Simulation summary

NbCrP (P-62m, No. 189); DFT-r2SCAN; compression modulus 193 GPa
CaLa2SnO6 (R3, No. 146); DFT-r2SCAN; compression modulus 105 GPa
Sc2CrFeSi2C (Cm, No. 8); DFT-r2SCAN; compression modulus 139 GPa
MnSnGeO6 (P42nm, No. 102); r²SCAN+U; compression modulus 231 GPa
Mg2CoGa3 (Cmcm, No. 63); DFT-r2SCAN; compression modulus 82 GPa
Ca3Pt4Ga2 (C2/m, No. 12); DFT-r2SCAN; compression modulus 88 GPa
Ti3V3Pt2 (R32); DFT-r2SCAN; compression modulus 184 GPa
Mg6Pd5In (Immm, No. 71); DFT-r2SCAN; compression modulus 92 GPa